First-principles data

Compound	Symmetry	System	Theory	Remark	Result
surface reaction cyclo[C(CH2CH3)(O)CHCCHCH](ads) → cyclo[C(CH2CH3)(O)CCCHCH](ads) + H(ads) on Rh(211)	-	-	harmonic transition-state theory on rev-vdW-DF2	this method missed its lab check on barriers	log10 of the forward rate constant in s⁻¹ (200 °C) 9.2; log10 of the forward rate constant in s⁻¹ (300 °C) 10.0; log10 of the forward rate constant in s⁻¹ (400 °C) 10.5; log10 of the backward rate constant in s⁻¹ (300 °C, per site at unit coverages) 6.7
wurtzite GaN alloyed with Zn and Ta at 8.33% and 4.17% of the cation sites, respectively	-	fully relaxed, one Ga42Zn4Ta2N48 SQS, lowest unconstrained polarization switching pathway found for 48 f.u.	DFT (LDA)	not checked against measurements	switching barrier 114.9 meV per formula unit
low-density amorphous structure of InGaZnO4 at 5.24 grams per cubic centimetre	-	Ga atom (bonded to 4 O; 2.67 Å from the defect) at interstitial H (charge -1; as a hydroxyl; nearest metals Ga at 2.3 Å, Zn at 2.6 Å, Ga at 2.7 Å, Ga at 3.0 Å and In at 3.6 Å)	HSE06 on r2SCAN geometries	such values missed their lab check; a learned potential made the glass; metals trap two of the electrons, and in HSE06 such forms are almost never as stable as charge +1	quadrupole coupling C_Q of ⁷¹Ga -26.9 MHz
the gas-phase reaction Si(nBu)(OMe)3 → SiH(OMe)3 + C4H8	-	C4H8: 1-butene	transition-state theory on CCSD(T)//PBE0-D3(BJ)	not checked against measurements	log10 of the high-pressure rate constant in s⁻¹ (200 °C) -24.2; log10 of the high-pressure rate constant in s⁻¹ (300 °C) -17.7; log10 of the high-pressure rate constant in s⁻¹ (400 °C) -13.2
MoSi2(110) surface step MoO2Cl(a) → MoO2(a) + Cl(a) (tetragonal phase, Mo/Si-terminated)	-	-	r2SCAN+rVV10//rev-vdW-DF2	the same calculation in rev-vdW-DF2 missed its lab check; the barrier may be too low, as DFT didn't follow the whole path; the saddle is mainly another motion than the bond's breaking	activation barrier from the adsorbed reactant 0.91 eV
P atom adsorbed on the Ru(10-15) surface	-	-	rev-vdW-DF2	this method missed its lab check	formation energy (against PH3(g) and H2(g)) -2.98 eV
α-cristobalite SiO2(101) surface with a single-silanol density of 4.9 nm⁻²	-	reaction Hf-O-H* + SiH(NMe2)3 → Hf-O-SiH(NMe2)2* + HNMe2 (next cycle's ligand exchange; following O-H* + HfCl4 → O-HfCl3* + HCl and then O-HfCl3* + H2O → O-HfCl2(OH)* + HCl and then O-HfCl2(OH)* + H2O → O-HfCl(OH)2* + HCl and then O-HfCl(OH)2* + H2O → O-Hf(OH)3* + HCl; the grafted Hf is bonded to one O and one OH of the surface), 1.63 nm² slab cell	r2SCAN+rVV10	-	zero-point correction to the activation barrier (from the adsorbed state) 0.00 eV; zero-point correction to the transition-state energy (relative to the separated reactants) 0.02 eV; zero-point correction to the adsorption energy before reaction 0.02 eV; zero-point correction to the reaction energy (from the separated reactants to the separated products) 0.00 eV
Sc-substituted polar orthorhombic Hf0.5Zr0.5O2 with Sc on 6.25% of cation sites and 1.56% of the O sites vacant to compensate it	-	+2% biaxially strained (111) film, disorder represented by a single Hf15Zr15Sc2O63 SQS, concerted polarization flip along the tetragonal pathway	DFT-PBEsol	the same calculation in r2SCAN+rVV10 missed its lab check; real films switch at far lower fields	intrinsic coercive field from the path's steepest slope (forward) 7.9 MV/cm; intrinsic coercive field from the path's steepest slope (backward) 8.0 MV/cm
gaseous MoCpH⁻	-	anion of: (cyclopentadienyl)hydridomolybdenum	ωB97M-V//ωB97X-D3(BJ)	-	ground-state spin multiplicity 6
the aqueous cleavage of the Si-O bond of Si(OH)F2-OH by HF2⁻	-	3 further explicit waters, etchant at 1 mol/L, associative path	LC-ωPBE-D3(BJ)/SMD//B3LYP-D4	this method missed its lab check	Gibbs energy of the reactant complex relative to the separated reactants (25 °C) 4.9 kJ/mol; Gibbs energy of the first transition state relative to the separated reactants (Si-F forms, 25 °C) 24.5 kJ/mol; Gibbs energy of the first intermediate relative to the separated reactants (adduct, 25 °C) -2.1 kJ/mol; Gibbs energy of the second transition state relative to the separated reactants (Si-O forms and H transfer, 25 °C) 30.9 kJ/mol; Gibbs energy of the second intermediate relative to the separated reactants (adduct, 25 °C) 18.3 kJ/mol; Gibbs energy of the third transition state relative to the separated reactants (Si-O breaks and H transfer, 25 °C) 33.4 kJ/mol
the gas-phase dissociative ionization e⁻ + AlCl2(OMe) → AlCl2 + OCH3⁺ (rearranged) + 2 e⁻	-	-	B2GP-PLYP-D3(BJ)//ωB97X-D3(BJ)	not checked against measurements	thermochemical threshold energy at 0 K 12.02 eV
rutile (TiO2)	-	Y replacing Ti, charge -1, atom: O with 2 Ti at 1.89 to 1.90 Å and 1 Y at 2.19 Å, 2.2 Å from the defect	PBEsol ΔSCF on r2SCAN geometries	such values missed their lab check	core-level O 1s binding-energy shift (relative to the perfect crystal) -0.16 eV
amorphous SiO2/amorphous InGaZnO4 heterostructure	-	added F atom (bonded to 1 Ga at 1.90 Å and 1 In at 2.19 Å with an angle of 115°; 1.3 Å into the amorphous InGaZnO4 from the interface) at an O vacancy with added F (charge +1; 1.3 Å into the amorphous InGaZnO4 from the interface) in a stack	HSE06 ΔSCF	atoms' shifts narrowly missed their lab check; one small model of the interface; includes a wider rearrangement of the stack	core-level F 1s binding energy (from the valence band maximum of amorphous InGaZnO4, calibrated to one measured line) 682.85 eV
bare TiN(100) versus amorphous SiO2 with 4.1 OH per nm²	-	initial uptake of W(CO)6 with no inhibitor, under 10 Pa of precursor	transition-state theory on rev-vdW-DF2//r2SCAN+rVV10 (no better than guessing on published processes)	this method missed its lab check on sticking probabilities; first steps on ideal surfaces, not a film's selectivity; one patch of a glass that a learned potential made; the limits are for a further step that takes 1 s or no time; the slab has a lower form; this approach missed its lab check on selectivity	lower limit of log10 of the uptake rate on TiN(100) over that on SiO2 (150 °C) 8.2; lower limit of log10 of the uptake rate on TiN(100) over that on SiO2 (250 °C) 3.9; lower limit of log10 of the uptake rate on TiN(100) over that on SiO2 (350 °C) 1.0; upper limit of log10 of the uptake rate on TiN(100) over that on SiO2 (150 °C) 14.0; upper limit of log10 of the uptake rate on TiN(100) over that on SiO2 (250 °C) 11.7; upper limit of log10 of the uptake rate on TiN(100) over that on SiO2 (350 °C) 9.8
non-crystalline In–Ga–Zn oxide with [In]:[Ga]:[Zn] = 10:1:1	-	O atom (bonded to 3 In and 1 Ga; 3.69 Å from the defect) at an O vacancy (charge 0; the missing O was bonded to 2 In and 1 Ga; nearest metals In at 1.7 Å, In at 1.8 Å, Ga at 2.2 Å, In at 3.6 Å and Zn at 3.8 Å)	HSE06 on r2SCAN geometries	such values missed their lab check; a learned potential made the glass; it may ionize in a larger cell	quadrupole coupling C_Q of ¹⁷O -2.13 MHz
Si(110), with one H on each top Si atom	-	band of the antisymmetric Hf-Cl stretch of Cl bonded to Hf (2 modes per cell) at the reacting site after the step Si-H* + HfCl4 → Si-HfCl3* + HCl, 1.3 nm² cell	r2SCAN+rVV10	not checked against measurements; this method's intensities are noisy on Si and Ge, and weak ones by twofold or more; the product may have lower forms	infrared intensity (per cell, field normal to the surface) 1.9 km/mol
the gas-phase reaction TiF4(OH2) → TiF4 + H2O	-	-	a collision-limit estimate on r2SCAN-D4//PBE0-D3(BJ)	not checked against measurements	log10 of an upper bound on the high-pressure rate constant in s⁻¹ (200 °C) 10.7; log10 of an upper bound on the high-pressure rate constant in s⁻¹ (300 °C) 11.6; log10 of an upper bound on the high-pressure rate constant in s⁻¹ (400 °C) 12.2
non-crystalline In–Ga–Zn oxide with [In]:[Ga]:[Zn] = 2:1:3	-	O atom (bonded to 1 In, 1 Ga and 2 Zn; to 1 In, 1 Ga and 1 Zn without the defect; 2.15 Å from the defect) at an O vacancy (charge +2; the missing O was bonded to 1 In, 1 Ga and 2 Zn; nearest metals Zn at 1.8 Å, In at 2.1 Å, Zn at 2.5 Å, Ga at 2.7 Å and Zn at 3.1 Å)	LAK on r2SCAN geometries	such values missed their lab check; a learned potential made the glass; includes a lasting rearrangement of the glass	quadrupole coupling C_Q of ¹⁷O 3.03 MHz
oxygen vacancy near the a-HfO2/a-InGaZn4O7 interface	-	2.9 Å into the amorphous InGaZn4O7 from interface 2, total charge 0, reaction: the O vacancy + H2 → 2 H on its cations	HISS	one path at one site in one model; the reactants have a lower arrangement; not checked against measurements	forward barrier 0.56 eV; reaction energy (final less initial state) -1.19 eV
tetragonal (P42/nmc) Hf0.5Zr0.5O2	-	clamped to the polar phase's (001) plane at 0% biaxial strain, in its own lowest orientation, one quasi-random Hf16Zr16O64 cell	DFT (LDA)	not checked against measurements	shortest edge of the pseudocubic cell 4.997 Å; middle edge of the pseudocubic cell 5.011 Å; longest edge of the pseudocubic cell 5.198 Å
cubic Y2O3	Ia-3	interstitial O, charge +2	DFT-r2SCAN	such values missed their lab check	initial-state O 1s binding-energy shift from the perfect crystal (one atom 0.0 Å from the defect's centre) 6.87 eV; initial-state O 1s binding-energy shift from the perfect crystal (one atom 1.5 Å from the defect's centre, the lower in value of 2 sorts there) 4.26 eV; initial-state O 1s binding-energy shift from the perfect crystal (one atom 1.5 Å from the defect's centre, the higher in value of 2 sorts there) 4.33 eV; initial-state O 1s binding-energy shift from the perfect crystal (one atom 2.7 Å from the defect's centre) 0.42 eV; initial-state O 1s binding-energy shift from the perfect crystal (one atom 3.1 Å from the defect's centre) 0.50 eV; initial-state O 1s binding-energy shift from the perfect crystal (one atom 3.2 Å from the defect's centre) 0.48 eV
rhombohedral AlF3	-	C interstitial defect, best-case growth conditions for incorporation, μ_C = 0 eV with the elemental standard state as zero	r2SCAN with HSE06 band edges	a lower state may be missing; an unsure finite-size correction; not checked against measurements	formation energy with Fermi level at valence band top (charge +3) -3.07 eV; formation energy with Fermi level at valence band top (charge +2) -1.39 eV
Ni single atom + V_S(top) + V_S(bottom), same column, in free-standing 1H-NbS2 monolayer	-	at its final position after adsorption	rev-vdW-DF2	-	Bader charge of Ni -0.46 e; Hirshfeld moment of Ni 0.00 μB; net spin moment 0 μB; shortest Ni-Nb distance 2.45 Å
SiO2 on (001)-oriented Si (structure model 4)	-	Si dangling bond (backed by three Si, a model of the Pb1 centre) near the interface, 0.8 Å from interface 2 into Si, Fermi energy at the Si VBM, chemical potential from H2 molecules	HISS	one site in one model; not checked against measurements	formation energy from the H-passivated site (charge +1) 1.13 eV; formation energy from the H-passivated site (charge 0) 1.15 eV; formation energy from the H-passivated site (charge -1) 2.51 eV
Si2Cl6 adsorbed on bare monoclinic ZrO2(-111)	-	coverage 0.75 per nm², intact	ωB97M-V//r2SCAN+rVV10	not checked against measurements; at best metastable, as a reacted form is lower in r2SCAN+rVV10	adsorption energy (negative if bound) -2.24 eV
TiN(111), with a full layer of O in the places of the next N, and H on one O in three	-	reaction O-H* + Mo(cht)(CO)3 → O-Mo(CO)3(cht·H)* (Mo(cht)(CO)3 = tricarbonyl(cycloheptatriene)molybdenum), 0.93 nm² cell, gas at 10 Pa	transition-state theory on r2SCAN+rVV10	this method missed its lab check on sticking probabilities; a higher saddle may lie on the way; a lower path may exist; crowded by its periodic images; with estimated vibrations	Arrhenius activation energy of the reaction from the adsorbed state (250 °C) 1.30 eV; log10 of the prefactor of the reaction from the adsorbed state in s⁻¹ (250 °C) 13.3; log10 of the rate constant of the reaction from the adsorbed state in s⁻¹ (250 °C) 0.8; log10 of the forward rate per site in s⁻¹, ignoring the reverse reaction (250 °C) -4.8
AlN	P63mc, No. 186	primary knock-on nitrogen atom, one trajectory in a 192-atom wurtzite supercell at 0 K, primary knock-on atom bound to 4 Al and given 74 eV of kinetic energy, impulse approx. 3° from [0001] and 69° from aiming at a bonded neighbour, launch line offset 0.2 Å from the Al atom 3.1 Å ahead	r2SCAN molecular dynamics	-	potential energy over the perfect crystal's (at 292.02 fs) 32.14 eV; potential energy over the perfect crystal's (at 438.84 fs) 23.71 eV; potential energy over the perfect crystal's (at 657.18 fs) 17.12 eV
polar orthorhombic (Pca21) HfO2 with Mg on 3.12% of the cation sites and compensating vacancies on 1.56% of the O sites	-	clamped to the polar phase's (001) plane at -2% biaxial strain, in its own lowest orientation, one quasi-random Hf31MgO63 cell	HSE06 on r2SCAN+rVV10 geometries	not checked against measurements	highest filled level relative to the polar Pca21 film's (aligned at the anions) -0.06 eV; lowest empty level relative to the polar Pca21 film's (aligned at the anions) -0.04 eV
the first transition state in the aqueous cleavage of the Si-O bond of Si(C2H5)(OH)2-OSiH3 (a cluster model of a low-k film or a silane's monolayer) by HF	-	3 further explicit waters, etchant at 1 mol/L, associative path; at this point: Si-F forms and H transfer	B3LYP-D4/C-PCM	-	Si-O distance (bond to the leaving group) 1.704 Å; magnitude of the imaginary frequency 152 cm-1; Si-F distance (forming bond) 2.129 Å; angle between the forming bond and the bond to the leaving group 173 degrees
bare Cu(111) surface	-	reaction C4H10N* → C4H9N + H* at a full inhibitor layer of butylamine (bound by BuNH2 → C4H10N* + ½ H2; 6.1 per nm²), lateral cell area: 1.48 nm²	rev-vdW-DF2//r2SCAN+rVV10	r2SCAN+rVV10 missed its lab check on layers' densities and losses	activation barrier 1.11 eV; reaction energy (to the adsorbed products) 0.59 eV; reaction energy (to the separated products) 1.33 eV; desorption energy of the gaseous product 0.74 eV
non-crystalline In–Ga–Zn oxide with [In]:[Ga]:[Zn] = 1:3:6	-	Ga atom (with a share of the trapped electrons; neighbours O at 1.82, 1.90 and 1.92 Å; nearest metal Ga at 2.36 Å; 2.64 Å from the defect) at an O vacancy (charge 0; the missing O was bonded to 1 Ga and 3 Zn; nearest metals Zn at 2.1 Å, Zn at 2.1 Å, Zn at 2.5 Å, Ga at 2.6 Å and Ga at 3.1 Å)	HSE06 on r2SCAN geometries	such values missed their lab check; a learned potential made the glass; the sign means little, as η is near 1	quadrupole coupling C_Q of ⁷¹Ga -22.7 MHz; field-gradient asymmetry η 0.97
non-crystalline In–Ga–Zn oxide with [In]:[Ga]:[Zn] = 1:1:2	-	Ga atom (bonded to 4 O; 3.37 Å from the defect) at interstitial H (charge +1; as a hydroxyl; nearest metals Ga at 2.5 Å, Zn at 2.6 Å, Zn at 2.6 Å, Ga at 2.7 Å and In at 2.7 Å)	HSE06 on r2SCAN geometries	such values missed their lab check; a learned potential made the glass	quadrupole coupling C_Q of ⁷¹Ga 7.9 MHz